{"compound": "CH3N adsorbed on the Mo/N-terminated (001) surface of β-Mo2N", "method": "rev-vdW-DF2", "net Bader charge on the adsorbate [e]": -0.90, "work function change on adsorption (one adsorbate per 1.08 nm²) [eV]": -0.25, "highest harmonic wavenumber of the adsorbate [cm-1]": 2949}
{"compound": "amorphous InGaZnO4 of low density (5.24 g/cm³)", "system": "O atom (of a hydroxyl; neighbours Ga at 1.93 Å (which has 3 O), In at 2.09 Å (5 O), In at 2.62 Å (6 O); H at 1.012 Å; 1.01 Å from the defect) at interstitial H (charge -1; as a hydroxyl; nearest metals Ga at 2.5 Å, In at 2.6 Å, In at 2.8 Å, In at 2.8 Å and In at 3.1 Å)", "method": "LAK on r2SCAN geometries", "remark": "such values missed their lab check; a learned potential made the glass; metals trap two of the electrons, and in HSE06 such forms are almost never as stable as charge +1", "quadrupole coupling C_Q of ¹⁷O [MHz]": 5.01, "field-gradient asymmetry η": 0.78}
{"compound": "bare Mo(110)", "system": "reaction MoO2Cl2 → MoOCl2* + O* at a full inhibitor layer of 3-hexyne (bound by hexyne → C6H9* + ½ H2; 3.3 per nm²), 1.54 nm² cell, gas at 10 Pa", "method": "transition-state theory on rev-vdW-DF2//r2SCAN+rVV10", "remark": "not checked against measurements; from a constrained structure, not a true saddle; other bonds change too; the adsorbed precursor is ionized, so this holds only at about one per cell; the top may be a constrained point on the way into the layer; with estimated vibrations", "log10 of the net rate per site in s⁻¹, ignoring competing reactions (250 °C)": -6.7, "log10 of the net rate per site in s⁻¹, ignoring competing reactions (400 °C)": -5.4, "log10 of the net rate per site in s⁻¹, ignoring competing reactions (550 °C)": -4.5}
{"compound": "bare (111) facet of bixbyite-structured In2O3", "system": "ligand transfer O* + NbCl5 → O-NbCl4* + Cl*, which hands Cl to a top In atom (originally bonded to 5 O), 1.78 nm² cell", "method": "rev-vdW-DF2//r2SCAN+rVV10", "remark": "not checked against measurements; a higher saddle may lie on the way; other bonds change too", "reverse barrier [eV]": 1.77}
{"compound": "H-terminated GaN(0001) apart from the reaction site", "system": "reaction CH3* → CH3(g) (desorption of a radical) at a surface Ga atom, H on three top atoms in four, a neighbouring Ga bears H, 1.05 nm² cell", "method": "r2SCAN+rVV10", "remark": "not checked against measurements", "desorption energy [eV]": 3.28}
{"compound": "the reaction acac* + CH3OH* → Hacac* + CH3O* on Ni(111)", "system": "Hacac: acetylacetone (enol), acac: acetylacetonate", "method": "r2SCAN+rVV10//rev-vdW-DF2", "remark": "not checked against measurements", "reaction energy (each species adsorbed separately) [eV]": -0.11}
{"compound": "V_O in TiN(001)/a-HfO2/TiN(001) with 5.2 additional O/nm²", "system": "6.1 Å from the electrode's outer plane at interface 1, in the amorphous HfO2, at a site bonded to 3 Hf, 8.6×10¹³ per cm²", "method": "HSE", "remark": "one site in one model; includes a wider rearrangement of the stack; a lone defect's would differ; not checked against measurements", "formation energy at the electrode's Fermi level (against O2 molecules) [eV]": 3.38, "scavenging energy to move this site's O into the electrode (negative if favourable) (on an inner site of the electrode's N, which is pushed towards the interface or into it) [eV]": 4.05, "energy to move this site's O to the nearer interface (negative if favourable) [eV]": 1.83}
{"compound": "amorphous Al2O3 with 7.2 OH per nm²", "system": "reaction O-H* + MoCl5 → O-MoCl4* + HCl at a full inhibitor layer of (dimethylamino)trimethylsilane (bound by SiMe3(NMe2) + H* → SiC3H9* + C2H7N; 2.7 per nm²), less one molecule per cell,, 1.11 nm² cell", "method": "r2SCAN+rVV10", "remark": "one patch of a glass that a learned potential made; the slab has a lower form", "Bader charge of the reacting O atom at the transition state [e]": -0.91, "Bader charge of the reacting H atom at the transition state [e]": 0.51, "Bader charge of the reacting Mo atom at the transition state [e]": 2.21, "Bader charge of the reacting Cl atom at the transition state [e]": -0.59}
{"compound": "amorphous InGaO_x (In/Ga = 2/1)", "system": "O atom (bonded to 4 In; 3.31 Å from the defect) at an O vacancy (charge +2; the missing O was bonded to 2 In and 1 Ga; nearest metals Ga at 1.8 Å, In at 2.5 Å, In at 2.6 Å, In at 2.9 Å and In at 3.4 Å)", "method": "LAK on r2SCAN geometries", "remark": "such values missed their lab check; a learned potential made the glass; includes a lasting rearrangement of the glass", "quadrupole coupling C_Q of ¹⁷O [MHz]": 1.67}
{"compound": "Si(111), with one H on each top Si atom, then modified (H replaced by Br: 7.8 per nm²)", "system": "recoil ejection of Br from the surface, kick along the outward normal to the Br atom, which has 1 Br-Si bond to the surface and is outermost, 1.15 nm² cell at 0 K", "method": "RPBE on r2SCAN geometries", "remark": "the same calculation in r2SCAN missed its lab check on differences between elements' cohesive energies", "frozen-atom removal energy (to take neutral Br far away with every atom frozen) [eV]": 2.92}
{"compound": "gaseous GeH3(OMe)", "system": "name: methoxygermane", "method": "binary-encounter-Bethe (BEB) theory on Hartree-Fock orbitals with an ωB97M-V threshold", "remark": "not checked against measurements", "total electron-impact ionization cross section at 12 eV [Å²]": 0.196, "total electron-impact ionization cross section at 15 eV [Å²]": 0.979, "total electron-impact ionization cross section at 20 eV [Å²]": 2.81, "total electron-impact ionization cross section at 30 eV [Å²]": 5.72, "total electron-impact ionization cross section at 50 eV [Å²]": 8.08, "total electron-impact ionization cross section at 70 eV [Å²]": 8.59}
{"compound": "AlMe3 adsorbed on AlN(0001), with three F for every four top Al atoms", "system": "coverage 1.00 per nm², intact", "method": "HSE06-D3//r2SCAN+rVV10", "remark": "not checked against measurements; the slab has an unscreened polarization field; counts from the monomer, though the vapour can be largely dimers; a bond of the surface opens", "adsorption energy (negative if bound) [eV]": -3.61}
{"compound": "detachment of acac from BH2 in BH2OC(CH3)(CHC(CH3)(O))* on Ir(111), with both fragments remaining adsorbed", "system": "acac: acetylacetonate", "method": "rev-vdW-DF2", "remark": "not checked against measurements", "reaction energy (each species adsorbed separately) [eV]": 0.42}
{"compound": "one copper atom on an unsupported 1H-phase MoSe2 monolayer with one selenium vacancy on the upper side", "system": "at the transition state for passing through", "method": "r2SCAN+rVV10", "height above the sheet's mid-plane [Å]": -0.08, "Bader charge of Cu [e]": 0.08, "Hirshfeld moment of Cu [μB]": 0.07, "net spin moment [μB]": 1, "shortest Cu-Mo distance [Å]": 2.27, "shortest Cu-Se distance [Å]": 2.37}
{"compound": "Al(N(CH3)2)Cl adsorbed on Al/Ni-terminated NiAl(110)", "method": "r2SCAN+rVV10//rev-vdW-DF2", "remark": "the same calculation in rev-vdW-DF2 missed its lab check", "formation energy (against Al(s), CH4(g), NH3(g), HCl(g) and H2(g)) [eV]": -1.35}
{"compound": "gas-phase ion-pair formation e⁻ + Mo(NtBu)2Br2 → Mo(NtBu)2Br⁺ + Br⁻ + e⁻", "method": "PBE0-D3(BJ)//ωB97X-D3(BJ)", "remark": "not checked against measurements", "thermochemical threshold energy at 0 K [eV]": 7.55}
{"compound": "cleavage of fluorine from surface-bound SiF2CH3, with SiFCH3 and F both staying adsorbed, on CoSi2(111) terminated by silicon", "method": "RPBE//rev-vdW-DF2", "activation barrier from the adsorbed reactant [eV]": 0.49}
{"compound": "gaseous IrCp(OH2)⁻", "system": "quartet, in loosely held pieces, anion of: aqua(cyclopentadienyl)iridium", "method": "ωB97M-V//ωB97X-D3(BJ)", "electronic energy of the doublet relative to the quartet [eV]": 0.26}
{"compound": "gaseous Ru(NMe2)2⁺", "system": "cation of: bis(dimethylamido)ruthenium", "method": "ωB97M-V//ωB97X-D3(BJ)", "ground-state spin multiplicity": 2}
{"compound": "gas-phase reaction TaCl4(NEtMe) → TaHCl4 + MeN=CHMe", "method": "r2SCAN-D4//PBE0-D3(BJ)", "remark": "not checked against measurements", "reaction enthalpy at 298 K [kJ/mol]": 192.1}
{"compound": "amorphous SiO2 with 4.1 OH per nm²", "system": "reaction [C2H2N3]* + Hf(NMe2)4 → NMe2* + [C2H2N3]Hf(NMe2)3 (Hf(NMe2)4 = tetrakis(dimethylamido)hafnium) at a full inhibitor layer of 1,2,4-triazole (bound by triazole + OH* → C2H2N3* + H2O; 3.4 per nm²), 1.45 nm² cell, gas at 10 Pa", "method": "transition-state theory on ωB97M-V//r2SCAN+rVV10", "remark": "not checked against measurements; from a constrained structure, not a true saddle; one patch of a glass that a learned potential made; the slab has a lower form; with estimated vibrations", "log10 of the net rate per site in s⁻¹, ignoring competing reactions (150 °C)": -0.5, "log10 of the net rate per site in s⁻¹, ignoring competing reactions (250 °C)": -1.4, "log10 of the net rate per site in s⁻¹, ignoring competing reactions (350 °C)": -1.9}
{"compound": "wurtzite ZnO with 4.17% Na and 4.17% Sc on the cation sublattice", "system": "stress-free, one quasi-random Zn44Na2Sc2O48 cell", "method": "r²SCAN", "remark": "not checked against measurements", "electromechanical coupling kt² [%]": 9.9}
{"compound": "V_O plus 2 N replacing 2 neighboring O, near the a-Al2O3/a-InGaZn4O7 heterointerface", "system": "0.2 Å into the amorphous Al2O3 from interface 1", "method": "HSE", "remark": "one site in one model; this method missed its lab check", "isotropic N-14 hyperfine coupling of the atom with the most spin (charge state +4) [MHz]": 29.6}
{"compound": "gas-phase reaction AlCl3 + H2S → AlCl2(SH) + HCl", "method": "transition-state theory on CCSD(T)//ωB97M-V", "remark": "not checked against measurements; the saddle lies below the separated products; the barrier from the reactants' complex may be much higher", "log10 of the rate per molecule in s⁻¹ under 100 Pa of the co-reactant (200 °C)": 0.5, "log10 of the rate per molecule in s⁻¹ under 100 Pa of the co-reactant (300 °C)": 1.0, "log10 of the rate per molecule in s⁻¹ under 100 Pa of the co-reactant (400 °C)": 1.3}